First-principles data

Formula & Symmetry & Case & Method & Remark & Result \\
\hline
NbWTe4 & P-3m1 & neutral W vacancy, 48-atom cell, from the pure elements & LDA & doubtful: it includes the strain energy of another functional's geometry & energy of formation 2.50 eV \\
WTe3O12 & R-3 & - & GGA-PBEsol & doubtful: two programs disagree under PBEsol & heat of formation -1.25 eV atom⁻¹ \\
Cu4ZnHgGe2Se6Te2 & Amm2 & - & HSE06 & doubtful: it includes the strain energy of another functional's geometry & mixing energy relative to Cu2HgGeSe3Te and Cu2ZnGeSe3Te in the Amm2 structure 9.081 meV/atom \\
RhPt4(110) surface & I4/m & 13.1 Å film & GGA-PBEsol & - & mean density of states in a window of roughly ±0.2 eV centred on E_F 1.782 states/eV per atom \\
MgLa2MoO6 & C2/m & magnesium-site antimony, 1 in 4 & r²SCAN & - & mean density of states in a window of roughly ±0.4 eV centred on E_F 0.184 states/eV per atom; spin polarization near E_F 95.67 %; net spin magnetic moment per cell 9 μB; maximum local spin moment 1.618 μB \\
Pt3Sn2(001) surface & Pnma & 8.8 Å film & r²SCAN & - & average nearest-neighbor distance 2.681 angstrom; height difference between the highest and lowest nuclei in the film 6.990 angstrom; shortest interatomic distance d_min 2.590 angstrom \\
Sc2RuCo(110) surface & Fm-3m & 8.8 Å film & HSE12s & - & vacuum work function 3.90 eV \\
Ta3NbNi4Pt4 & Pmm2 & - & MS-PBEl & doubtful: it includes the strain energy of another functional's geometry & mixing energy relative to NbNiPt and TaNiPt in the Pmmn structure 1.942 meV/atom \\